DFT results

formula & case & method & remark & reaction barrier measured from the adsorbed reactant [eV] \\
\hline
the reaction HCHO* → CH2* + O* on Ir(111) precovered with 3.1 acac per nm² & 1.61 nm² cell, acac: acetylacetonate & RPBE//rev-vdW-DF2 & the layer rearranges into a higher form than its reference, and a lower one may exist; the layer has a lower arrangement that the search missed; the barrier may be too high, as the path starts above the reactants' lowest state; the search may have missed a lower arrangement of the layer; the reactant is unbound in this method, so this means little & 1.85 \\
reaction Rh(MeCp)(chd)* → Rh(cyclo[CH2CHCHCHCHCH])(MeCp)* + H* on Rh(211) precovered with 1.7 (MeCp) per nm² & 1.78 nm² cell, chd: 1,3-cyclohexadiene & RPBE//rev-vdW-DF2 & an adsorbed state may be short-lived; the layer has a lower arrangement that the search missed; the barrier may be too high, as the path starts above the reactants' lowest state; the saddle has no imaginary mode on a rigid slab; DFT didn't follow the whole path; the reactant is unbound in this method, so this means little & 1.96 \\
reaction Ru(EtCp)(dmpd)* → Ru(EtCp)* + dmpd* on Ru(0001) precovered with 7.5 CO per nm² & 1.59 nm² cell, dmpd: 2,4-dimethylpentadienyl & RPBE//rev-vdW-DF2 & the barrier may be too high, as the path starts above the reactants' lowest state; DFT didn't follow the whole path; the reactant is unbound in this method, so this means little & 1.96 \\
MoOCl4* → MoOCl3* + Cl* on Mo(321) precovered with 7.2 CH3/nm² & supercell area of 1.11 nm² & optB88-vdW//rev-vdW-DF2 & the same calculation in rev-vdW-DF2 missed its lab check on clean surfaces' barriers; the layer rearranges into a higher form than its reference, and a lower one may exist; the saddle has no imaginary mode on a rigid slab; the search may have missed a lower arrangement of the layer & 0.28 \\
elementary step Al(CH3)* → CH3* + Al* on an Al-terminated NiAl(100) slab & - & RPBE//rev-vdW-DF2 & only an estimate, as no saddle converged & 1.11 \\